HSE06 gives Cs<sub>2</sub>O<sub>5</sub>P<sub>2</sub>S (space group Imm2, No. 44) a theoretical band gap of 5.57 eV.
HISS+SOC predicts that ZnCuSb2 (space group Amm2) has a theoretical band gap of 0.00 eV.
HSE06 predicts that MoRh<sub>2</sub>W (space group I4/mmm, No. 139) has a theoretical band gap of 0.00 eV.
DD-RSH-CAM+SOC gives Br<sub>2</sub>Se<sub>2</sub>Zr (space group C2/m, No. 12) (-1.2% (001) biaxial strain) a theoretical band gap of 2.51 eV.
HSE06 predicts that WAlO4 (space group C2/m) (+0.5% biaxial strain in the (010) plane) has a theoretical band gap of 2.33 eV.
AM05 gives CsC2O2 (space group C2/m) a theoretical band gap of 2.63 eV.
HSE06 predicts that LaPRu (space group P6<sub>3</sub>/mmc, No. 194) has a theoretical band gap of 0.00 eV.
HSE06 predicts that Be<sub>5</sub>STe<sub>4</sub> (space group R3m, No. 160) has a theoretical band gap of 2.40 eV.
HSE06 predicts that AgInMg<sub>2</sub>Se<sub>4</sub> (space group I-42m, No. 121) (+0.75% (100) biaxial strain) has a theoretical band gap of 2.13 eV.
GW (G₀W₀@HSE06) predicts that 6H-silicon carbide (space group P6<sub>3</sub>mc, No. 186) (+2.4% (0001) biaxial strain) has a theoretical band gap of 3.01 eV. Experiment gives unstrained SiC (6H, P63mc) a band gap of 3.02 eV.
LDA gives SSeTi (space group P6<sub>3</sub>mc, No. 186) a theoretical band gap of 0.00 eV.
HSE06 predicts that Al<sub>2</sub>RuTi<sub>3</sub> (space group P4/mmm, No. 123) has a theoretical band gap of 0.00 eV.